CCSD(T)//PBE0-D3(BJ) predicts that the gas-phase reaction GaH2(OtBu) → GaH2 + OtBu (remark: not checked against measurements) has a bond dissociation energy at 298 K (as an enthalpy) of 410.6 kJ/mol. PBE0-D3(BJ) predicts that the gas-phase reaction TaMe → Ta + Me (remark: spin-orbit coupling is treated only roughly) has a bond dissociation energy at 298 K (as an enthalpy) of 216.2 kJ/mol and a ΔrS(298 K, 1 bar) of 103 J/(mol K). r²SCAN-D4//PBE0-D3(BJ) gives the gas-phase reaction FeCpEt(CO)2 → FeCp(CO)2 + Et a bond dissociation energy at 298 K (as an enthalpy) of 161.3 kJ/mol. CCSD(T)//PBE0-D3(BJ) gives the gas-phase reaction ZrCl4 → ZrCl3 + Cl (remark: not checked against measurements) a bond dissociation energy at 298 K (as an enthalpy) of 469.7 kJ/mol. CCSD(T)//PBE0-D3(BJ) predicts that the gas-phase reaction LuI3 → LuI2 + I (remark: not checked against measurements) has a bond dissociation energy at 298 K (as an enthalpy) of 364.5 kJ/mol. r²SCAN-D4//PBE0-D3(BJ) predicts that the gas-phase reaction Fe(C6H6)(chd) → Fe(C6H6) + chd (chd: 1,3-cyclohexadiene) (remark: not checked against measurements; the functionals disagree widely) has a bond dissociation energy at 298 K (as an enthalpy) of 269.5 kJ/mol. r²SCAN-D4//PBE0-D3(BJ) gives the gas-phase reaction MgMe2 → MgMe + Me (remark: not checked against measurements) a bond dissociation energy at 298 K (as an enthalpy) of 240.9 kJ/mol. ωB97M(2)//PBE0-D3(BJ) predicts that the gas-phase reaction Be(OH)2 → Be(OH) + OH (remark: not checked against measurements) has a bond dissociation energy at 298 K (as an enthalpy) of 568.4 kJ/mol. ωB97M(2)//PBE0-D3(BJ) gives the gas-phase reaction SiCl2(OiPr)2 → SiCl(OiPr)2 + Cl a bond dissociation energy at 298 K (as an enthalpy) of 487.6 kJ/mol. ωB97M-V//PBE0-D3(BJ) predicts that the gas-phase reaction Zr(MeCp)(OMe)3 → Zr(MeCp)(OMe)2 + OMe (remark: not checked against measurements) has a bond dissociation energy at 298 K (as an enthalpy) of 439.4 kJ/mol, a ΔG_r at 298 K and 1 bar of 386 kJ/mol, a ΔG_r at 500 K and 1 bar of 347 kJ/mol and a ΔG_r at 700 K and 1 bar of 309 kJ/mol. ωB97M(2)//PBE0-D3(BJ) gives the gas-phase reaction As(NMe2)3 → As(NMe2)2 + NMe2 (remark: not checked against measurements) a bond dissociation energy at 298 K (as an enthalpy) of 250.0 kJ/mol. CCSD(T)//PBE0-D3(BJ) predicts that the gas-phase reaction Si(nPr)4 → Si(nPr)3 + nPr has a bond dissociation energy at 298 K (as an enthalpy) of 370.6 kJ/mol. r²SCAN-D4//PBE0-D3(BJ) gives the gas-phase reaction Mo(NEt2)4 → Mo(NEt2)3 + NEt2 (remark: not checked against measurements) a bond dissociation energy at 298 K (as an enthalpy) of 245.3 kJ/mol. ωB97M(2)//PBE0-D3(BJ) predicts that the gas-phase reaction Hf(nPr)(OMe)3 → Hf(OMe)3 + nPr (remark: not checked against measurements) has a bond dissociation energy at 298 K (as an enthalpy) of 303.9 kJ/mol. ωB97M-V//PBE0-D3(BJ) predicts that the gas-phase reaction BiCl2(NCO) → BiCl2 + NCO (remark: not checked against measurements) has a bond dissociation energy at 298 K (as an enthalpy) of 279.6 kJ/mol, a ΔG_r at 298 K and 1 bar of 233 kJ/mol, a ΔG_r at 500 K and 1 bar of 199 kJ/mol and a ΔG_r at 700 K and 1 bar of 166 kJ/mol. ωB97M(2)//PBE0-D3(BJ) gives the gas-phase reaction SiMe3(NEtMe) → SiMe2(NEtMe) + Me a bond dissociation energy at 298 K (as an enthalpy) of 384.3 kJ/mol. ωB97M(2)//PBE0-D3(BJ) gives the gas-phase reaction TiCp2Cl2 → TiCp2Cl + Cl a bond dissociation energy at 298 K (as an enthalpy) of 324.0 kJ/mol. ωB97M-V//PBE0-D3(BJ) predicts that the gas-phase reaction Mg(MeCp)2 → Mg(MeCp) + MeCp (remark: not checked against measurements) has a bond dissociation energy at 298 K (as an enthalpy) of 336.3 kJ/mol, a ΔG_r at 298 K and 1 bar of 279 kJ/mol, a ΔG_r at 500 K and 1 bar of 237 kJ/mol and a ΔG_r at 700 K and 1 bar of 196 kJ/mol. r²SCAN-D4//PBE0-D3(BJ) gives the gas-phase reaction MoCl(OiPr)4 → MoCl(OiPr)3 + OiPr (remark: not checked against measurements) a bond dissociation energy at 298 K (as an enthalpy) of 290.5 kJ/mol. CCSD(T)//PBE0-D3(BJ) gives the gas-phase reaction BMe2F → BMe2 + F (remark: not checked against measurements) a bond dissociation energy at 298 K (as an enthalpy) of 707.6 kJ/mol. CCSD(T)//PBE0-D3(BJ) gives the gas-phase reaction BiH2(SiMe3) → BiH2 + SiMe3 (remark: not checked against measurements) a bond dissociation energy at 298 K (as an enthalpy) of 230.3 kJ/mol. r²SCAN-D4//PBE0-D3(BJ) gives the gas-phase reaction Hf(MeCp)(OEt)3 → Hf(MeCp)(OEt)2 + OEt (remark: not checked against measurements) a bond dissociation energy at 298 K (as an enthalpy) of 444.6 kJ/mol. ωB97M-V//PBE0-D3(BJ) gives the gas-phase reaction BiH2(NH2) → BiH2 + NH2 (remark: not checked against measurements) a bond dissociation energy at 298 K (as an enthalpy) of 212.5 kJ/mol, a ΔG_r at 298 K and 1 bar of 170 kJ/mol, a ΔG_r at 500 K and 1 bar of 141 kJ/mol and a ΔG_r at 700 K and 1 bar of 113 kJ/mol. CCSD(T)//PBE0-D3(BJ) predicts that the gas-phase reaction W(OH)6 → W(OH)5 + OH (remark: not checked against measurements) has a bond dissociation energy at 298 K (as an enthalpy) of 322.1 kJ/mol. ωB97M(2)//PBE0-D3(BJ) predicts that the gas-phase reaction Ti(NMe2)(OH)3 → Ti(OH)3 + NMe2 (remark: not checked against measurements) has a bond dissociation energy at 298 K (as an enthalpy) of 298.9 kJ/mol. CCSD(T)//PBE0-D3(BJ) gives the gas-phase reaction GeCl3(OSiH3) → GeCl3 + OSiH3 (remark: not checked against measurements) a bond dissociation energy at 298 K (as an enthalpy) of 437.0 kJ/mol. ωB97M-V//PBE0-D3(BJ) gives the gas-phase reaction ZrCl3(OSiMe3) → ZrCl3 + OSiMe3 (remark: not checked against measurements) a bond dissociation energy at 298 K (as an enthalpy) of 556.4 kJ/mol, a ΔG_r at 298 K and 1 bar of 503 kJ/mol, a ΔG_r at 500 K and 1 bar of 465 kJ/mol and a ΔG_r at 700 K and 1 bar of 427 kJ/mol. PBE0-D3(BJ) gives the gas-phase reaction MoCl5I → MoCl5 + I a bond dissociation energy at 298 K (as an enthalpy) of 2.8 kJ/mol and a ΔrS(298 K, 1 bar) of 136 J/(mol K). ωB97M-V//PBE0-D3(BJ) gives the gas-phase reaction WO2Et2 → WO2Et + Et a bond dissociation energy at 298 K (as an enthalpy) of 307.3 kJ/mol, a ΔG_r at 298 K and 1 bar of 254 kJ/mol, a ΔG_r at 500 K and 1 bar of 216 kJ/mol and a ΔG_r at 700 K and 1 bar of 178 kJ/mol. ωB97M(2)//PBE0-D3(BJ) predicts that the gas-phase reaction ZrCp2Cl2 → ZrCp2Cl + Cl (remark: not checked against measurements) has a bond dissociation energy at 298 K (as an enthalpy) of 428.0 kJ/mol. ωB97M-V//PBE0-D3(BJ) gives the gas-phase reaction HfF(OH)3 → HfF(OH)2 + OH (remark: not checked against measurements) a bond dissociation energy at 298 K (as an enthalpy) of 544.7 kJ/mol, a ΔG_r at 298 K and 1 bar of 500 kJ/mol, a ΔG_r at 500 K and 1 bar of 471 kJ/mol and a ΔG_r at 700 K and 1 bar of 444 kJ/mol. ωB97M(2)//PBE0-D3(BJ) gives the gas-phase reaction SiF3(NHEt) → SiF3 + NHEt (remark: not checked against measurements) a bond dissociation energy at 298 K (as an enthalpy) of 471.4 kJ/mol.